First-principles data

| Crystal | Space group | System | experiment | Theory | Remark | Result |
|---|---|---|---|---|---|---|
| Cu3 Si2 | #166 | (10-11) facet, 6.9 Å thin film | - | r²SCAN | - | N(E) within ~0.2 eV of E_F 0.318 states/eV per atom |
| Rh8 W1 | - | (110) slab, ≈11-Å-thick layer, film plane {100} in the underlying cubic frame, outermost Rh exchanged for Co | - | r²SCAN | - | magnetic moment 0.8 μB/atom |
| As4 Cd2 Si1 Sn1 | #82 | lead at the tin position (Pb_Sn), 1 out of 4 | - | GGA-PBEsol | - | substitution energy 0.7 eV |
| Al1 Au5 Mn1 | #123 | rhenium at the manganese position (Re_Mn), 1 out of 4 | - | GGA-PBEsol | - | substitution energy 2.8 eV |
| Y6PdCu5 | Cmmm | (010) surface, 14.6 Å film | - | BEEF-vdW | - | E_vac − E_F 3.4 eV |
| WNiSi | Pnma | (001) surface, 10.4 Å film | - | r²SCAN | - | mean nearest-neighbour distance 2.351 Å; separation of the film's two opposite outermost atomic planes 9.255 Å; min. internuclear distance 2.236 Å |
| Ga1 O1 | #71 | (100) facet, 9.8 Å thin film | - | LDA | - | ionization potential (IP) 5.1 eV |
| Cu2 Mg1 S1 Se3 Si1 | #8 | - | - | PBEsol+D3 | - | reciprocal of the direction-averaged inverse hole effective mass 0.449 m0 |
| Cd4 S1 Se2 Te1 | #6 | - | - | r²SCAN | - | electron band mass 0.10 m0 |
| C5 Hf1 Ta3 W1 | #107 | (110) facet, 4.5 Å thin film | - | r²SCAN | - | calculated band gap 0.0 eV |
| Al2 In1 N5 Sc2 | #44 | neutral aluminum vacancy (V_Al) (site 2 of 2), 50-atom supercell | - | HSE06 | doubtful: the moment doesn't fit the electron count, so bands are partly filled on this k-mesh | calculated widest DOS gap near the Fermi level E_F 1.380 eV; calculated E_gap (HOMO-LUMO) 0.000 eV; net spin magnetic moment per cell 2.75 μB; maximum local spin moment 0.570 μB |
| Ca2 Pt2 Sn1 | #71 | (100) facet, 4.4 Å thin film | - | HSE06 | - | calculated band gap 0.0 eV |
| Ba3 Bi2 O9 Sc1 | #164 | neutral barium vacancy (V_Ba) (site 2 of 2), 30-atom supercell, referenced to the pure elements | - | MS-PBEl | doubtful: it includes the strain energy of another functional's geometry | E_form 6.9 eV |
| Mn1 Ta2 W1 | #225 | (110) facet, 6.6 Å thin film | - | PBEsol+SOC | - | N(E) within ~0.2 eV of E_F 1.048 states/eV per atom; maximum local spin moment 2.044 μB; maximum absolute m_orb over all atomic sites 0.019 μB |
| Mn | #217 | substitutional copper impurity (Cu_Mn) (site 1 of 4), 1 out of 29 | - | r²SCAN | doubtful | substitution energy 1.1 eV |
| KScSe2 | R3m | (11-20) surface, 13.8 Å film | - | HSE06 | - | ionization potential (IP) 4.8 eV |
| B2 Co1 Fe2 | #127 | (101) facet, 5.0 Å thin film | - | r²SCAN | doubtful | surface energy 3.0 J/m2 |
| monoclinic CoGe | C2/m | - | - | r²SCAN | - | V/N 13 Å3/atom |
| Cu1 Rh5 | #12 | (110) facet, 10.2 Å thin film | - | AM05 | - | E_vac − E_F 4.4 eV |
| A-site-ordered spinel CuInCr4S8 | - | arsenic at the sulfur position (As_S) (next to 3 Cr and 1 In), 1 out of 16 | - | HSE06 | - | calculated widest DOS gap near the Fermi level E_F 0.538 eV; calculated E_gap (HOMO-LUMO) 0.000 eV; net spin magnetic moment per cell 23 μB; maximum local spin moment 3.091 μB |
| S4 Ta1 W1 | #59 | vanadium at the tantalum position, 1 out of 4 | - | vdW-DF-C09 | - | N(E) within ~0.4 eV of E_F 0.485 states/eV per atom |
| Cr1 O4 Ru1 | #65 | (100) facet, 12.6 Å thin film | - | optB86b-vdW | doubtful | magnetic moment 0.0 μB/atom |
| kotulskite (PdTe) | #194 | - | formation enthalpy = -9 kcal/mol (298 K) | PET-OMat-S (machine-learned potential) | - | E_form -0.4 eV per atom |
| Cr1 V3 | #71 | (010) facet, 8.3 Å thin film | - | GGA-PBEsol | - | N(E) within ~0.2 eV of E_F 1.283 states/eV per atom |